Relaxed structures from a DFT study of these cases:
- C on O's site with added H near the interface of amorphous Al2O3 on amorphous InGa3Zn2O8
- C on O's site near the interface of amorphous Al2O3 on amorphous InGa3Zn2O8

They can include metastable forms and reference structures, such as a clean host or a free molecule. Learned potentials proposed many of the starting structures, and made any amorphous part.

A periodic cell (Al52CGa30HIn10O157Zn20, charge +3), relaxed in r2SCAN:
271
Lattice="11 0 0 0 11 0 0 0 25.3497" pbc="T T T"
Ga 8.419 3.796 0.168
O 0.296 9.915 0.226
O 7.855 9.381 0.252
In 2.579 3.928 0.398
Zn 7.346 0.305 0.545
Zn 3.656 0.743 0.648
O 5.957 7.138 0.927
Ga 9.609 9.089 0.889
Ga 5.62 5.155 0.952
Ga 3.241 7.298 1.048
O 8.942 5.367 1.123
O 3.766 5.507 1.107
In 10.928 6.151 1.148
O 5.86 3.177 1.206
O 1.426 7.735 1.203
O 9.134 2.695 1.508
Zn 0.083 2.879 1.619
O 0.48 0.976 1.707
O 3.073 2.347 1.685
O 3.317 10.161 1.689
Zn 1.465 9.813 1.827
O 9.079 10.485 2.143
O 6.391 0.458 2.211
O 0.816 4.518 2.306
O 9.878 7.746 2.302
Ga 6.089 2.177 2.695
Zn 8.342 6.362 2.721
O 3.948 7.84 2.721
O 6.059 5.423 2.829
Ga 5.694 7.272 2.877
Ga 10.375 0.384 3.055
Zn 8.88 3.517 3.148
O 7.317 7.908 3.348
In 7.38 9.962 3.322
Ga 3.848 9.934 3.4
Ga 2.895 2.087 3.469
O 0.44 9.831 3.57
O 1.132 6.775 3.944
Ga 10.824 8.046 3.873
O 4.712 2.634 3.955
O 2.898 0.414 4.138
O 7.332 2.554 4.061
Zn 4.861 4.754 4.114
Ga 1.292 4.876 4.059
O 9.02 5.116 4.119
O 5.487 9.909 4.236
O 9.997 1.753 4.26
O 1.712 2.962 4.532
Zn 2.986 7.157 4.478
O 3.108 5.155 4.76
O 8.503 10.638 4.985
O 3.078 9.029 5.062
Zn 1.637 10.349 5.092
O 4.965 7.163 5.159
Ga 8.293 1.458 5.253
O 10.132 7.957 5.572
Ga 5.536 2.533 5.652
Zn 10.969 2.763 5.656
Ga 4.917 8.934 5.691
O 6.025 4.37 5.805
O 0.55 4.695 5.845
In 8.098 4.687 5.885
O 6.666 1.254 6.35
O 8.918 2.741 6.538
In 2.529 4.042 6.531
Zn 10.718 6.292 6.553
O 7.075 8.457 6.576
In 9.179 9.507 6.555
O 0.473 10.271 6.617
Zn 5.405 6.121 6.74
O 4.029 2.547 6.763
O 4.898 10.069 7.148
C 6.928 7.392 7.246
O 9.017 5.78 7.321
O 1.037 2.463 7.386
O 1.33 7.019 7.46
Zn 1.433 0.565 7.685
Ga 0.774 8.713 7.703
O 3.917 5.265 7.831
Ga 6.433 10.868 7.815
H 7.613 7.305 8.083
O 8.335 10.903 8.075
Ga 4.307 1.922 8.446
In 7.88 2.421 8.416
O 10.024 8.845 8.422
O 6.903 4.284 8.737
Zn 2.768 6.747 8.728
O 3.163 0.568 8.754
O 6.032 1.422 8.842
O 4.292 7.932 8.846
O 1.94 9.48 8.841
Ga 3.872 9.722 8.795
Ga 0.197 2.774 9.032
Ga 5.163 4.664 9.179
Zn 8.661 5.302 9.183
O 0.051 0.851 9.443
O 9.509 3.356 9.446
O 5.816 9.984 9.616
Ga 9.419 10.915 9.706
O 4.212 3.178 9.772
O 1.44 3.935 9.777
O 7.818 7.157 10.049
Ga 9.492 7.941 9.957
O 10.231 6.296 10.051
In 5.87 7.932 10.226
Zn 1.758 10.962 10.219
O 8.192 1.156 10.449
O 5.076 5.884 10.519
Zn 6.295 0.541 10.704
O 2.203 6.789 10.762
Ga 2.749 3.19 10.881
O 9.711 9.525 10.964
In 0.571 5.342 11.206
O 3.058 9.774 11.159
O 2.195 1.531 11.387
In 9.136 2.619 11.687
Ga 3.754 6.13 11.74
Ga 2.192 8.376 11.935
Zn 7.768 6.395 11.999
O 5.188 1.137 12.125
O 10.952 3.503 12.08
O 8.199 4.537 12.118
O 3.14 4.432 12.187
O 6.095 7.549 12.231
Zn 3.608 0.146 12.467
O 10.202 0.939 12.759
Ga 0.971 1.385 12.822
O 0.612 8.353 12.937
Ga 9.881 9.243 12.874
O 3.453 7.462 12.981
O 8.564 7.948 13.046
O 0.566 5.666 13.27
O 1.943 10.906 13.449
Ga 6.172 1.851 13.483
O 8.024 2.125 13.583
O 6.003 3.692 13.611
Ga 6.822 8.509 13.619
Zn 4.144 4.065 13.785
Al 7.836 4.105 13.814
O 6.645 10.3 13.828
Al 0.179 4.046 13.884
O 1.364 2.689 13.984
Al 0.699 7.083 14.26
O 9.76 10.065 14.507
Ga 9.425 0.951 14.619
O 9.522 3.999 14.572
O 7.515 5.667 14.709
Al 3.783 7.521 14.829
O 4.249 5.725 14.939
O 5.82 7.681 15.046
O 3.455 9.325 15.06
Al 2.071 10.459 15.142
O 5.534 1.446 15.201
O 2.117 6.827 15.219
O 10.372 7.309 15.351
Al 6.502 10.957 15.435
O 3.314 3.451 15.503
Al 5.912 5.845 15.587
O 0.866 4.308 15.726
Al 8.796 6.536 15.702
Al 1.524 2.51 15.783
Al 2.551 5.157 15.809
O 10.57 1.925 15.858
O 8.111 0.432 15.97
O 2.361 0.959 16.002
Al 10.018 9.014 16.008
O 0.768 9.639 16.029
O 8.309 8.264 16.062
Al 4.814 2.773 16.22
Al 9.831 3.576 16.368
O 5.868 4.189 16.452
O 5.793 9.823 16.537
Al 6.666 8.249 16.742
Al 4.133 9.364 16.724
O 9.047 5.212 16.887
O 4.105 7.639 16.949
O 8.149 2.912 16.966
O 6.766 6.415 17.143
Al 7.38 4.473 17.357
Al 8.067 1.268 17.532
O 2.658 5.313 17.553
O 2.995 10.217 17.632
O 4.379 2.007 17.694
O 1.642 2.599 17.719
Al 1.248 9.639 17.762
Al 2.777 1.046 17.902
Al 2.961 6.976 18.127
O 10.29 9.15 18.062
O 10.426 3.498 18.158
O 1.51 7.973 18.223
O 6.618 0.655 18.324
Al 1.329 4.35 18.358
O 1.023 0.242 18.546
O 9.477 0.855 18.502
Al 0.036 1.834 18.521
O 6.969 8.569 18.463
O 0.251 5.739 18.585
Al 9.585 5.079 18.935
Al 7.374 6.868 18.932
Al 10.876 7.448 18.944
O 9.122 6.89 19.05
O 7.617 4.826 19.073
Al 5.22 1.595 19.226
Al 9.571 10.27 19.332
Al 6.49 10.099 19.376
O 3.484 0.952 19.673
O 3.59 6.809 19.745
O 4.848 9.37 19.651
O 2.062 4.247 20.044
O 6.054 2.953 20.127
O 6.093 6.484 20.103
O 0.616 1.923 20.22
O 8.075 10.106 20.218
Al 1.135 0.169 20.447
Al 6.265 4.737 20.523
O 5.818 0.493 20.62
Al 5.029 7.86 20.646
O 2.24 9.739 20.581
O 9.901 4.709 20.653
O 0.296 7.51 20.665
O 10.583 10.339 20.737
Al 3.907 10.494 20.669
Al 3.077 5.522 20.816
Al 1.469 3.036 21.22
O 4.509 4.672 21.443
Al 6.679 1.848 21.463
Al 0.17 5.827 21.513
Al 1.847 8.151 21.518
O 6.347 8.624 21.658
O 8.363 2.353 21.924
O 1.917 6.262 21.906
O 3.716 8.148 21.909
Al 7.735 9.588 21.883
O 7.303 4.896 22.025
Al 8.985 4.21 22.112
O 1.149 0.417 22.247
O 2.837 2.451 22.236
O 0.578 4.002 22.35
O 4.05 10.912 22.486
Al 10.758 10.191 22.551
Al 4.258 3.409 22.662
O 9.231 9.069 22.689
O 5.74 2.466 22.836
O 9.921 6.016 22.765
O 7.239 0.097 22.864
Al 2.622 0.826 23.021
O 0.935 8.838 23.015
Al 8.588 1.386 23.419
Al 6.696 5.759 23.455
Al 9.367 7.476 23.49
Al 4.291 7.91 23.531
Al 5.511 10.763 23.51
O 5.147 6.428 23.662
O 10.085 0.501 23.83
O 9.392 3.722 23.887
Al 0.152 3.981 24.016
O 7.714 7.11 24.005
O 5.462 9.127 24.215
O 4.156 3.471 24.431
O 2.221 0.561 24.68
Al 5.827 2.615 24.736
O 2.946 8.012 24.678
O 7.636 1.958 24.819
O 6.741 4.531 24.796
Al 1.121 8.409 24.755
O 5.301 0.837 24.919
O 0.653 2.615 25.034
O 1.023 5.182 24.965
O 10.34 7.713 24.963
Al 6.706 8.155 25.041
Al 0.493 0.768 25.156

A periodic cell (Al52CGa30HIn10O157Zn20, charge +3), relaxed in r2SCAN:
271
Lattice="11 0 0 0 11 0 0 0 25.3497" pbc="T T T"
Ga 8.371 3.801 0.183
In 2.531 3.837 0.338
O 7.805 9.355 0.26
O 0.314 9.874 0.31
Zn 7.259 0.255 0.582
Zn 3.641 0.62 0.675
O 5.564 7.146 0.722
Ga 5.641 5.231 0.935
Ga 9.565 9.113 0.904
Ga 3.474 7.279 1.054
O 5.804 3.188 1.188
O 8.909 5.383 1.161
In 10.931 6.165 1.183
O 3.716 5.329 1.319
O 1.534 7.658 1.28
O 9.033 2.759 1.583
Zn 10.97 2.868 1.645
O 3.006 2.277 1.664
O 0.415 0.987 1.755
O 3.329 10.077 1.794
Zn 1.475 9.644 1.911
O 8.997 10.484 2.184
O 6.25 0.371 2.254
O 9.839 7.768 2.282
O 0.708 4.502 2.359
Ga 6.049 2.135 2.629
Zn 8.272 6.409 2.689
O 5.976 5.448 2.845
O 3.953 7.736 2.86
Ga 10.308 0.378 3.098
O 7.226 7.943 3.139
Zn 8.725 3.719 3.158
Zn 4.262 4.554 3.197
Ga 2.782 1.942 3.428
In 7.289 9.968 3.447
Ga 5.628 7.192 3.497
Ga 3.897 9.858 3.514
O 0.386 9.819 3.607
O 4.586 2.62 3.803
O 7.267 2.593 3.939
Ga 10.571 8.134 3.925
Ga 1.173 4.776 4.097
O 2.898 0.329 4.204
O 0.775 6.72 4.156
Zn 2.627 7.205 4.243
O 9.984 1.801 4.272
O 8.821 5.253 4.251
O 5.449 9.704 4.468
O 1.731 2.92 4.558
O 3.049 5.254 4.573
O 8.529 10.699 4.989
Ga 8.245 1.547 5.134
O 2.982 8.882 5.094
Zn 1.6 10.304 5.142
O 5.325 7.184 5.365
Ga 5.397 2.545 5.495
O 9.844 8.033 5.588
Zn 10.709 2.765 5.827
O 5.85 4.277 5.779
O 0.465 4.605 5.859
O 6.566 1.221 6.041
In 7.852 4.94 6.023
Zn 4.502 5.64 6.019
Ga 4.636 8.809 6.053
Zn 10.941 6.444 6.24
O 8.751 2.875 6.474
In 2.324 3.742 6.546
O 3.995 2.472 6.747
In 9.087 9.638 6.715
O 0.471 10.307 6.66
O 4.486 10.46 7.022
O 1.374 7.16 7.339
Ga 6.253 10.888 7.292
O 9.373 5.885 7.438
O 7.06 9.242 7.37
O 0.915 2.383 7.475
O 3.424 5.239 7.609
H 8.991 6.766 7.558
Zn 1.482 0.523 7.805
Ga 0.776 8.784 7.75
O 4.287 8.087 7.913
C 6.696 4.928 8.033
O 9.004 0.257 8.14
Ga 4.456 1.949 8.44
In 8.172 2.156 8.42
O 10.046 8.696 8.417
O 6.186 1.278 8.645
Zn 2.759 6.927 8.708
Ga 3.833 9.887 8.738
Ga 4.841 4.976 8.816
O 1.975 9.623 8.833
O 3.165 0.788 8.936
O 7.319 4.177 8.86
In 6.109 8.031 9.066
Ga 0.433 2.734 9.275
Zn 9.217 5.147 9.274
O 9.696 3.269 9.473
O 4.457 3.35 9.649
O 0.268 0.916 9.803
O 1.654 3.986 9.826
O 7.815 7.182 9.804
O 5.434 9.87 9.757
Ga 9.607 0.02 9.899
O 4.751 6.425 9.955
Ga 9.492 7.964 9.995
Zn 1.928 0.096 10.428
O 8.215 1.148 10.534
O 10.146 6.326 10.464
Zn 6.308 0.41 10.59
O 2.075 7.013 10.605
Ga 3.075 3.33 10.891
O 9.77 9.526 11.001
In 0.837 5.436 11.272
O 3.03 9.808 11.266
O 2.445 1.748 11.536
Zn 7.831 6.326 11.747
In 9.194 2.64 11.754
Ga 4.408 6.419 11.801
Ga 2.186 8.349 11.924
O 5.282 1.13 12.05
O 3.522 4.716 12.036
O 0.012 3.602 12.056
O 8.178 4.482 12.086
O 6.074 7.044 12.276
Zn 3.729 0.123 12.549
O 10.293 1.049 12.794
Ga 1.08 1.496 12.826
O 8.482 7.902 12.873
Ga 9.863 9.139 12.891
O 3.474 7.513 12.993
O 0.621 8.354 12.993
O 0.723 5.679 13.338
Ga 6.18 1.92 13.417
O 1.992 0 13.473
Ga 6.735 8.304 13.522
O 8.032 2.139 13.6
O 5.996 3.737 13.631
O 6.553 10.102 13.739
Al 7.833 4.14 13.81
Zn 4.11 4.154 13.78
Al 0.191 4.094 13.886
O 1.393 2.785 14.02
Al 0.733 7.11 14.313
O 9.726 10.051 14.465
Ga 9.445 0.96 14.6
O 9.538 4.037 14.557
O 7.516 5.668 14.738
Al 3.771 7.545 14.852
O 4.221 5.741 14.992
O 5.522 1.403 15.107
O 5.788 7.649 15.051
O 3.433 9.346 15.088
Al 2.054 10.487 15.146
O 2.121 6.871 15.308
O 10.342 7.316 15.328
Al 6.485 10.882 15.301
O 3.322 3.465 15.506
Al 5.901 5.821 15.602
Al 8.779 6.531 15.736
Al 1.526 2.534 15.809
O 0.853 4.325 15.808
O 8.076 0.408 15.899
O 10.572 1.931 15.852
Al 2.554 5.173 15.85
O 2.348 0.977 16.025
Al 9.988 9.025 15.994
O 0.733 9.666 16.029
O 8.29 8.261 16.066
Al 4.823 2.733 16.174
Al 9.846 3.583 16.366
O 5.871 4.158 16.447
O 5.788 9.835 16.503
Al 6.634 8.249 16.731
Al 4.127 9.396 16.743
O 8.158 2.889 16.944
O 9.044 5.2 16.904
O 4.124 7.673 16.995
O 6.758 6.407 17.145
Al 7.38 4.44 17.354
Al 8.047 1.231 17.477
O 2.661 5.324 17.595
O 4.398 1.98 17.665
O 1.637 2.599 17.748
O 2.973 10.228 17.651
Al 1.225 9.648 17.766
Al 2.775 1.056 17.912
Al 2.957 6.998 18.142
O 10.273 9.144 18.072
O 10.413 3.493 18.174
O 1.496 7.984 18.237
O 6.622 0.637 18.328
Al 1.303 4.357 18.356
O 9.454 0.835 18.476
Al 0.014 1.828 18.529
O 6.941 8.568 18.455
O 0.996 0.24 18.571
O 0.227 5.748 18.589
Al 9.566 5.079 18.942
Al 7.35 6.866 18.921
Al 10.856 7.454 18.952
O 7.605 4.809 19.069
O 9.098 6.89 19.061
Al 5.231 1.582 19.212
Al 9.549 10.263 19.336
Al 6.478 10.09 19.379
O 3.497 0.964 19.67
O 4.832 9.37 19.665
O 3.566 6.817 19.77
O 6.069 2.935 20.122
O 2.005 4.25 20.062
O 6.074 6.473 20.096
O 0.571 1.914 20.242
O 8.059 10.078 20.229
Al 1.083 0.165 20.47
Al 6.254 4.725 20.505
O 5.822 0.484 20.631
O 2.207 9.758 20.595
O 9.883 4.715 20.666
O 0.278 7.515 20.68
Al 5.008 7.85 20.652
Al 3.879 10.496 20.666
Al 3.048 5.511 20.814
O 10.541 10.327 20.764
Al 1.419 3.038 21.233
O 4.479 4.62 21.386
Al 6.679 1.843 21.461
Al 0.141 5.838 21.527
Al 1.829 8.155 21.528
O 6.334 8.595 21.669
O 1.896 6.252 21.921
O 3.681 8.185 21.904
Al 7.719 9.56 21.892
O 8.358 2.326 21.969
O 7.295 4.871 22.018
Al 8.977 4.189 22.124
O 1.099 0.41 22.279
O 2.787 2.447 22.254
O 0.52 3.983 22.379
O 4.016 10.932 22.483
Al 4.236 3.389 22.631
Al 10.736 10.165 22.583
O 9.209 9.044 22.725
O 5.719 2.443 22.839
O 9.894 6.017 22.789
O 7.225 0.066 22.889
Al 2.58 0.818 23.035
O 0.934 8.828 23.057
Al 6.674 5.759 23.42
Al 8.552 1.336 23.46
O 5.094 6.37 23.474
Al 9.335 7.461 23.543
Al 4.271 7.876 23.502
Al 5.482 10.762 23.489
O 10.055 0.457 23.903
O 9.352 3.735 23.926
Al 0.107 3.968 24.044
O 7.667 7.097 24.062
O 5.415 9.127 24.182
O 4.133 3.477 24.406
O 2.202 0.538 24.707
Al 5.785 2.601 24.734
O 2.956 7.932 24.694
O 6.717 4.558 24.8
Al 1.146 8.364 24.794
O 5.269 0.814 24.932
O 7.597 1.934 24.856
O 0.995 5.153 25.002
O 10.347 7.698 24.998
O 0.616 2.595 25.064
Al 6.621 8.162 25.055
Al 0.478 0.731 25.217

A periodic cell (Al52CGa30HIn10O157Zn20, charge +3), relaxed in r2SCAN:
271
Lattice="11 0 0 0 11 0 0 0 25.3497" pbc="T T T"
Ga 8.442 3.683 0.113
O 7.856 9.339 0.172
O 0.295 9.874 0.234
In 2.667 3.925 0.35
Zn 7.393 0.248 0.676
Zn 3.654 0.687 0.707
Ga 9.581 9.125 0.833
O 6.381 6.966 1.033
Ga 5.682 5.199 1.071
O 8.944 5.297 1.108
O 3.807 5.517 1.137
In 10.907 6.17 1.146
Ga 3.225 7.293 1.153
O 5.826 3.227 1.253
O 1.412 7.705 1.291
O 9.218 2.695 1.511
Zn 0.211 2.792 1.57
O 0.463 0.89 1.698
O 2.959 2.349 1.708
O 3.303 10.125 1.795
Zn 1.43 9.836 1.881
O 8.947 10.509 2.12
O 9.769 7.779 2.212
O 6.321 0.47 2.314
Zn 8.051 6.642 2.28
O 0.506 4.5 2.447
Ga 6.131 2.228 2.726
Zn 9.222 4.056 2.787
O 3.935 7.772 2.833
Ga 10.277 0.381 3.032
O 5.927 5.428 3.053
Ga 2.804 2.041 3.494
Ga 5.589 7.239 3.522
O 7.259 7.937 3.506
Ga 3.799 9.894 3.53
In 7.233 9.976 3.474
O 0.314 9.805 3.558
O 4.654 2.563 3.949
O 7.449 2.693 3.95
Ga 10.564 8.079 3.857
O 8.984 5.43 4.031
Zn 4.588 4.613 4.082
Ga 1.151 4.83 4.138
O 0.857 6.764 4.111
O 2.799 0.383 4.186
O 10.078 1.675 4.326
Zn 2.758 7.164 4.503
O 5.363 9.749 4.468
O 1.693 2.978 4.598
O 2.945 5.223 4.8
O 8.489 10.659 4.992
Ga 8.329 1.5 5.14
O 2.888 8.974 5.11
Zn 1.468 10.359 5.098
In 7.801 4.41 5.256
O 4.952 7.181 5.322
O 9.905 8.048 5.572
Ga 5.31 2.427 5.703
Zn 10.864 2.741 5.769
O 5.829 4.256 5.796
O 0.405 4.681 5.917
H 7.565 7.212 5.972
O 6.619 1.232 6.119
Ga 4.548 8.899 6.059
Zn 10.856 6.486 6.205
O 8.791 2.882 6.418
In 2.414 4.037 6.637
In 9.094 9.637 6.713
O 0.451 10.308 6.695
O 3.892 2.492 6.844
Zn 5.369 5.998 6.783
C 7.398 6.595 6.882
O 4.54 10.477 7.092
O 8.442 6.07 7.325
O 1.335 7.055 7.382
O 7.073 9.182 7.386
Ga 6.335 10.87 7.417
O 0.953 2.499 7.455
Ga 0.794 8.735 7.75
Zn 1.399 0.604 7.77
O 3.852 5.206 7.811
O 4.247 8.079 7.935
O 8.718 0.328 8.08
In 7.932 2.359 8.397
O 10.047 8.783 8.411
Ga 4.327 1.88 8.52
O 6.065 1.259 8.704
Zn 2.839 6.804 8.706
Ga 3.787 9.853 8.79
O 3.035 0.707 8.919
O 6.91 4.207 8.863
O 1.946 9.506 8.891
In 6.099 7.989 9.058
Ga 0.254 2.826 9.178
Ga 5.17 4.704 9.181
O 9.518 3.373 9.427
Zn 8.548 5.221 9.405
O 0.128 0.951 9.664
Ga 9.462 0.047 9.797
O 4.351 3.186 9.812
O 1.554 3.995 9.791
O 5.415 9.827 9.78
O 7.774 7.203 9.941
Ga 9.477 7.952 9.935
O 4.937 6.313 10.032
O 10.111 6.255 10.128
Zn 1.75 0.058 10.372
Zn 6.256 0.393 10.627
O 8.131 1.154 10.552
O 2.148 6.93 10.61
Ga 2.896 3.33 10.938
O 9.694 9.544 10.944
In 0.685 5.454 11.168
O 2.941 9.837 11.24
O 2.318 1.698 11.505
In 9.135 2.639 11.711
Ga 4.354 6.411 11.821
Zn 7.742 6.372 11.863
Ga 2.158 8.335 11.873
O 10.947 3.597 12.02
O 5.229 1.107 12.088
O 8.15 4.521 12.084
O 3.487 4.694 12.05
O 6 7.06 12.384
Zn 3.639 0.15 12.508
O 10.237 1.036 12.78
Ga 1.018 1.457 12.84
Ga 9.823 9.184 12.84
O 8.449 7.934 12.913
O 0.569 8.343 12.911
O 3.427 7.534 12.989
O 0.668 5.681 13.256
Ga 6.154 1.904 13.431
O 1.942 10.979 13.489
O 8.009 2.152 13.596
O 5.982 3.728 13.636
Ga 6.704 8.347 13.563
Al 0.164 4.093 13.83
Al 7.815 4.133 13.811
Zn 4.105 4.152 13.778
O 6.555 10.14 13.779
O 1.372 2.786 13.987
Al 0.712 7.103 14.241
O 9.727 10.053 14.448
O 9.527 4.05 14.547
Ga 9.425 0.963 14.59
O 7.501 5.661 14.752
Al 3.742 7.543 14.84
O 4.214 5.75 14.988
O 5.522 1.419 15.142
O 5.789 7.665 15.096
O 3.432 9.341 15.091
Al 2.051 10.479 15.155
O 2.09 6.858 15.261
O 10.343 7.311 15.287
Al 6.48 10.905 15.343
O 3.308 3.468 15.502
Al 5.888 5.836 15.62
Al 8.792 6.523 15.713
O 10.571 1.934 15.831
Al 1.519 2.536 15.785
O 0.839 4.324 15.788
Al 2.533 5.178 15.837
O 8.084 0.412 15.913
O 2.343 0.978 16.019
Al 9.995 9.014 15.954
O 0.73 9.655 16.032
O 8.308 8.251 16.073
Al 4.814 2.752 16.183
Al 9.867 3.596 16.353
O 5.862 4.173 16.467
O 5.793 9.838 16.54
Al 6.656 8.252 16.742
Al 4.131 9.379 16.738
O 8.168 2.903 16.937
O 9.063 5.212 16.906
O 4.11 7.661 16.998
O 6.765 6.407 17.17
Al 7.392 4.453 17.351
Al 8.073 1.25 17.482
O 2.664 5.324 17.582
O 2.98 10.217 17.645
O 4.391 1.984 17.67
O 1.643 2.596 17.742
Al 1.223 9.629 17.766
Al 2.775 1.045 17.9
O 10.293 9.129 18.098
O 10.422 3.484 18.172
Al 2.969 6.987 18.16
O 6.643 0.658 18.337
O 1.509 7.971 18.251
Al 1.341 4.344 18.37
O 9.473 0.834 18.485
Al 0.034 1.824 18.54
O 6.984 8.573 18.463
O 1.021 0.23 18.567
O 0.26 5.725 18.635
Al 7.379 6.867 18.928
Al 9.59 5.054 18.952
Al 10.876 7.442 18.975
O 7.624 4.79 19.078
O 9.124 6.865 19.091
Al 5.23 1.591 19.206
Al 9.569 10.258 19.344
Al 6.508 10.099 19.366
O 3.5 0.95 19.674
O 4.884 9.35 19.703
O 3.598 6.809 19.783
O 6.039 2.944 20.145
O 2.099 4.226 20.058
O 6.112 6.474 20.117
O 0.625 1.902 20.241
O 8.074 10.081 20.249
Al 1.155 0.146 20.459
Al 6.298 4.727 20.517
O 5.816 0.482 20.622
O 2.286 9.73 20.628
O 9.919 4.658 20.672
O 0.317 7.487 20.698
Al 5.049 7.841 20.693
O 10.598 10.322 20.743
Al 3.953 10.51 20.687
Al 3.1 5.507 20.839
Al 1.513 3.001 21.222
Al 6.679 1.827 21.458
O 4.54 4.684 21.498
Al 0.206 5.78 21.514
Al 1.879 8.123 21.54
O 6.354 8.563 21.748
O 8.362 2.292 21.941
O 1.939 6.234 21.932
Al 7.741 9.539 21.91
O 7.321 4.856 22.033
O 3.739 8.082 21.977
Al 8.994 4.146 22.109
O 2.876 2.392 22.235
O 1.161 0.393 22.273
O 0.654 3.976 22.365
Al 10.777 10.152 22.547
O 4.09 10.875 22.526
Al 4.292 3.356 22.642
O 9.264 9.026 22.679
O 9.992 5.949 22.794
O 7.243 0.036 22.907
O 5.766 2.416 22.856
Al 2.646 0.774 23.041
O 0.97 8.817 23.039
Al 8.569 1.301 23.433
Al 6.735 5.7 23.488
Al 9.427 7.43 23.462
Al 4.3 7.905 23.605
Al 5.53 10.738 23.591
O 10.086 0.445 23.841
O 9.431 3.655 23.864
O 5.26 6.497 23.872
Al 0.182 3.946 24.014
O 7.791 7.042 23.966
O 5.451 9.11 24.324
O 4.189 3.461 24.407
O 2.248 0.487 24.706
Al 5.847 2.617 24.758
O 6.774 4.433 24.784
O 2.949 7.978 24.76
Al 1.134 8.388 24.779
O 7.651 1.888 24.867
O 10.383 7.67 24.948
O 5.292 0.846 24.982
O 0.696 2.553 24.997
O 1.035 5.11 25.049
Al 6.728 8.039 25.003
Al 0.504 0.714 25.125
